{"formula": "Cu₂CdGeTe₂S₂", "sg": "C2, monoclinic", "xc": "r²SCAN+rVV10", "enthalpy of formation [eV per atom]": -0.33}
{"formula": "Sr3AlAs3", "sg": "Cmce", "xc": "r²SCAN+rVV10", "enthalpy of formation [eV per atom]": -1.28}
{"formula": "ScTa₂C₃", "sg": "Immm, orthorhombic", "xc": "r2SCAN meta-GGA", "enthalpy of formation [eV per atom]": -0.83}
{"formula": "CaV₄O₆", "sg": "P2₁/m, monoclinic", "xc": "r²SCAN+U", "enthalpy of formation [eV per atom]": -2.54}
{"formula": "Zr3Te", "sg": "I-4", "xc": "r²SCAN+rVV10", "enthalpy of formation [eV per atom]": -0.60}
{"formula": "Zr₁₆In₈ON₇", "sg": "P-3m1, trigonal", "case": "no spin", "xc": "r2SCAN meta-GGA", "enthalpy of formation [eV per atom]": -1.26}
{"formula": "chalcopyrite TlCuTe₂", "observed": "TlCuTe2 (phase not stated): formation enthalpy = -72.6 kJ/mol (298 K, EMF)", "xc": "r²SCAN+rVV10", "enthalpy of formation [eV per atom]": -0.14}
{"formula": "ordered LiBr₀.₅Cl₀.₅", "sg": "P3m1, trigonal", "xc": "r2SCAN meta-GGA", "enthalpy of formation [eV per atom]": -1.90}
{"formula": "Cs4Sc3InP8S28", "sg": "C2", "xc": "HSEsol", "enthalpy of formation [eV per atom]": -0.90}
{"formula": "NiGeSb", "sg": "Pbca", "xc": "r²SCAN+rVV10", "enthalpy of formation [eV per atom]": -0.16}
{"formula": "CuCdAlTe₃", "sg": "C222₁, orthorhombic", "xc": "HSE06 hybrid DFT", "enthalpy of formation [eV per atom]": -0.53}
{"formula": "Hf2ZrN", "sg": "Cmmm", "xc": "r2SCAN meta-GGA", "enthalpy of formation [eV per atom]": -1.05}
{"formula": "Mn₁₆Rh₁₅GaSi₁₆", "sg": "Cm, monoclinic", "xc": "DFT (PBEsol)", "enthalpy of formation [eV per atom]": -0.52}
{"formula": "La₂BiTe", "sg": "I4₁/amd, tetragonal", "xc": "r2SCAN meta-GGA", "enthalpy of formation [eV per atom]": -1.60}
{"formula": "MnCoCuGe2", "sg": "Pmma", "xc": "r2SCAN meta-GGA", "enthalpy of formation [eV per atom]": -0.09}
{"formula": "Ni₇VO₁₆", "sg": "P-3m1, trigonal", "xc": "r²SCAN+U+rVV10", "enthalpy of formation [eV per atom]": -0.85}
{"formula": "InGa₂N₃", "sg": "P6₃mc, hexagonal", "case": "no spin", "xc": "r2SCAN meta-GGA", "enthalpy of formation [eV per atom]": -0.39}
{"formula": "ScNbCN", "sg": "R3m", "xc": "r2SCAN meta-GGA", "enthalpy of formation [eV per atom]": -1.27}
{"formula": "sulvanite Cu₃NbTe₄", "xc": "r²SCAN+rVV10", "enthalpy of formation [eV per atom]": -0.10}
{"formula": "Rh₅In₇", "sg": "I4mm, tetragonal", "xc": "r2SCAN meta-GGA", "enthalpy of formation [eV per atom]": -0.39}
{"formula": "TiPd2", "sg": "I4/mmm", "xc": "r2SCAN meta-GGA", "enthalpy of formation [eV per atom]": -0.65}
{"formula": "CaAgSb", "sg": "Pnma, orthorhombic", "xc": "r2SCAN meta-GGA", "enthalpy of formation [eV per atom]": -0.80}
{"formula": "Nb₁₃W₃", "sg": "Amm2, orthorhombic", "xc": "r2SCAN meta-GGA", "enthalpy of formation [eV per atom]": -0.01}
{"formula": "Zr₁₂Zn₁₂P", "sg": "F-43m, cubic", "case": "no spin", "xc": "r2SCAN meta-GGA", "enthalpy of formation [eV per atom]": -0.37}
{"formula": "Ba16Co15TiO48", "sg": "P-1", "xc": "r²SCAN+U", "enthalpy of formation [eV per atom]": -2.04}
{"formula": "Pd₇In₅", "sg": "C2/m, monoclinic", "xc": "r2SCAN meta-GGA", "enthalpy of formation [eV per atom]": -0.55}
{"formula": "Rb3Sn4", "sg": "I-43m", "xc": "r2SCAN meta-GGA", "enthalpy of formation [eV per atom]": -0.09}
{"formula": "Cu₁₀Sb₃", "sg": "P6₃/m, hexagonal", "xc": "r2SCAN meta-GGA", "enthalpy of formation [eV per atom]": 0.09}
{"formula": "YAg₆Zn₆", "sg": "Immm, orthorhombic", "xc": "r2SCAN meta-GGA", "enthalpy of formation [eV per atom]": -0.17}
{"formula": "MgSc₂Te₄", "sg": "C2/m, monoclinic", "xc": "HSE06 hybrid DFT", "enthalpy of formation [eV per atom]": -1.33}
{"formula": "V₅S₄", "sg": "I4/m, tetragonal", "xc": "r2SCAN meta-GGA", "enthalpy of formation [eV per atom]": -1.08}
{"formula": "Cd8Zn3OsTe12", "sg": "P1", "xc": "r2SCAN meta-GGA", "enthalpy of formation [eV per atom]": -0.39}